DFT results

With vdW-DF-cx, we obtain for a neutral Mo vacancy defect in MoPtNi2 (space group #139) (32 atoms/cell) a DOS within ~0.4 eV of E_F of 0.891 states/eV per atom.

Calculations on Mg4AuCu2Ga (space group #12) with HISS yield a DOS within ~0.4 eV of E_F of 0.238 states/eV per atom.

Calculations on Ca3Au4 (space group #148) with r2SCAN yield a DOS within ~0.4 eV of E_F of 0.410 states/eV per atom.

With r2SCAN, we obtain for a substitutional Ag impurity at the Au site in Ca4AuBi3 (space group #123) (substituted fraction x = 1/4) (remark: doubtful) a DOS within ~0.4 eV of E_F of 0.292 states/eV per atom.

Calculations on Cu3AsS4 (space group I-42m) with MS-B86bl yield a DOS within ~0.4 eV of E_F of 0.178 states/eV per atom.

With AM05, we obtain for a substitutional Al impurity at the Ge site (site 1 of 3) in Sr2Ir3CuGe4 (space group #21) (substituted fraction x = 1/12) a DOS within ~0.4 eV of E_F of 0.571 states/eV per atom.

With r2SCAN, we obtain for TaVCo10Cu4 (space group Cmmm) (remark: doubtful) a DOS within ~0.4 eV of E_F of 0.782 states/eV per atom, a spin polarization around the Fermi energy of -59.72 %, a largest local magnetic moment (spin contribution) of 1.672 Bohr magnetons and a mixing energy relative to VCo5Cu2 and TaCo5Cu2 in the I4/mmm structure of 18.42 meV atom⁻¹.

Calculations on B2 MnPd with v2-sregTM (remark: not the ground state) yield a DOS within ~0.4 eV of E_F of 0.506 states/eV per atom, a spin polarization around the Fermi energy of -39.12 % and a largest local magnetic moment (spin contribution) of 3.999 Bohr magnetons. As measured, MnPd (CuAuI type, P4/mmm) has an ordered moment of 4.4 μB (for Mn, 298 K, neutron diffraction).

With r2SCAN, we obtain for Ru2FeAl (space group #123) a DOS within ~0.4 eV of E_F of 0.596 states/eV per atom, a spin polarization around the Fermi energy of 19.39 % and a largest local magnetic moment (spin contribution) of 3.009 Bohr magnetons.

Calculations on a neutral Ti vacancy defect in MgHfTi2C (space group #123) (30 atoms/cell) with r2SCAN yield a DOS within ~0.4 eV of E_F of 0.614 states/eV per atom.

Calculations on a substitutional Na impurity at the Ti site in B2 TiRu (space group #221) (3.7% Na-doped) with rMS-RPBEl yield a DOS within ~0.4 eV of E_F of 0.259 states/eV per atom.

Calculations on neutral interstitial F in IrCoPbO6 (space group #149) (27 atoms/cell) with PBEsol yield a DOS within ~0.4 eV of E_F of 0.576 states/eV per atom.